Computed values

scalar-relativistic r2SCAN gives a single gas-phase pair of neutral Na and Si atoms (in the lowest electronic state located) a HOMO level at 0.35 Å separation of -4.89 eV, a HOMO level at 0.4 Å separation of -5.08 eV, a HOMO level at 0.45 Å separation of -5.29 eV, a HOMO level at 0.5 Å separation of -5.53 eV, a HOMO level at 0.6 Å separation of -4.97 eV and a HOMO level at 0.7 Å separation of -4.17 eV.

scalar-relativistic r2SCAN predicts that a single gas-phase pair of neutral V and Bi atoms (in the lowest electronic state located) has a HOMO level at 0.3 Å separation of -2.45 eV, a HOMO level at 0.35 Å separation of -3.16 eV, a HOMO level at 0.4 Å separation of -4.24 eV, a HOMO level at 0.45 Å separation of -4.50 eV, a HOMO level at 0.5 Å separation of -4.49 eV and a HOMO level at 0.6 Å separation of -4.80 eV.

scalar-relativistic r2SCAN gives a single gas-phase pair of neutral Ar and K atoms (in the lowest electronic state located) a HOMO level at 0.45 Å separation of -1.54 eV, a HOMO level at 0.5 Å separation of -2.14 eV, a HOMO level at 0.6 Å separation of -3.86 eV, a HOMO level at 0.7 Å separation of -4.97 eV, a HOMO level at 0.8 Å separation of -3.55 eV and a HOMO level at 0.9 Å separation of -2.99 eV.

scalar-relativistic r2SCAN predicts that an isolated pair of neutral Rb and Tl atoms (lowest electronic state found) has a HOMO level at 2.4 Å separation of -2.57 eV, a HOMO level at 2.6 Å separation of -2.48 eV, a HOMO level at 2.8 Å separation of -2.40 eV and a HOMO level at 3 Å separation of -2.71 eV.

scalar-relativistic r2SCAN predicts that an isolated neutral Ni atom (lowest-energy spin-unrestricted solution found) (remark: depends on how its open shell is filled) has a highest occupied orbital energy of -5.01 eV.

scalar-relativistic r2SCAN gives a single gas-phase pair of neutral H and Na atoms (in the lowest electronic state located) a HOMO level at 0.05 Å separation of -4.73 eV, a HOMO level at 0.07 Å separation of -4.69 eV, a HOMO level at 0.1 Å separation of -4.66 eV, a HOMO level at 0.125 Å separation of -4.65 eV, a HOMO level at 0.15 Å separation of -4.64 eV and a HOMO level at 0.2 Å separation of -4.63 eV.

scalar-relativistic r2SCAN gives a single gas-phase pair of neutral Ba and Bi atoms (in the lowest electronic state located) a HOMO level at 0.9 Å separation of -3.39 eV, a HOMO level at 1 Å separation of -3.17 eV, a HOMO level at 1.1 Å separation of -2.86 eV, a HOMO level at 1.2 Å separation of -2.77 eV, a HOMO level at 1.3 Å separation of -2.13 eV and a HOMO level at 1.4 Å separation of -2.17 eV.

scalar-relativistic r2SCAN gives a single gas-phase pair of neutral S and Re atoms (in the lowest electronic state located) a HOMO level at 2 Å separation of -4.91 eV.

scalar-relativistic r2SCAN predicts that a single gas-phase pair of neutral V and Cr atoms (in the lowest electronic state located) has a HOMO level at 1.1 Å separation of -3.15 eV, a HOMO level at 1.2 Å separation of -3.23 eV, a HOMO level at 1.3 Å separation of -3.38 eV, a HOMO level at 1.4 Å separation of -3.46 eV, a HOMO level at 1.5 Å separation of -3.77 eV and a HOMO level at 1.6 Å separation of -4.13 eV.

scalar-relativistic r2SCAN gives a single gas-phase pair of neutral F and K atoms (in the lowest electronic state located) a HOMO level at 1.5 Å separation of -4.76 eV, a HOMO level at 1.6 Å separation of -5.17 eV and a HOMO level at 1.8 Å separation of -5.44 eV.

scalar-relativistic r2SCAN predicts that a single gas-phase pair of neutral Mg and As atoms (in the lowest electronic state located) has a HOMO level at 1.1 Å separation of -6.01 eV, a HOMO level at 1.2 Å separation of -6.01 eV, a HOMO level at 1.3 Å separation of -5.83 eV, a HOMO level at 1.4 Å separation of -5.54 eV, a HOMO level at 1.5 Å separation of -5.26 eV and a HOMO level at 1.6 Å separation of -5.31 eV.

scalar-relativistic r2SCAN gives a single gas-phase pair of neutral Mg and Ca atoms (in the lowest electronic state located) a HOMO level at 2.6 Å separation of -2.95 eV, a HOMO level at 2.8 Å separation of -2.79 eV, a HOMO level at 3 Å separation of -3.33 eV, a HOMO level at 3.25 Å separation of -3.41 eV and a HOMO level at 3.5 Å separation of -3.49 eV.

scalar-relativistic r2SCAN gives an isolated pair of neutral S and Bi atoms (lowest electronic state found) a HOMO level at 2.2 Å separation of -4.49 eV.

scalar-relativistic r2SCAN predicts that a single gas-phase pair of neutral Mn and Sn atoms (in the lowest electronic state located) has a HOMO level at 0.7 Å separation of -4.54 eV, a HOMO level at 0.8 Å separation of -4.61 eV, a HOMO level at 0.9 Å separation of -4.86 eV, a HOMO level at 1 Å separation of -4.73 eV, a HOMO level at 1.1 Å separation of -4.61 eV and a HOMO level at 1.2 Å separation of -4.36 eV.

scalar-relativistic r2SCAN gives a single gas-phase pair of neutral Sc and Hf atoms (in the lowest electronic state located) a HOMO level at 0.7 Å separation of -4.91 eV, a HOMO level at 0.8 Å separation of -4.71 eV, a HOMO level at 0.9 Å separation of -4.78 eV, a HOMO level at 1 Å separation of -4.08 eV, a HOMO level at 1.1 Å separation of -3.90 eV and a HOMO level at 1.2 Å separation of -3.05 eV.

scalar-relativistic r2SCAN predicts that a single gas-phase pair of neutral Cr and Hg atoms (in the lowest electronic state located) has a HOMO level at 0.3 Å separation of -5.96 eV, a HOMO level at 0.35 Å separation of -5.75 eV, a HOMO level at 0.4 Å separation of -4.05 eV, a HOMO level at 0.45 Å separation of -4.20 eV, a HOMO level at 0.5 Å separation of -4.13 eV and a HOMO level at 0.6 Å separation of -4.90 eV.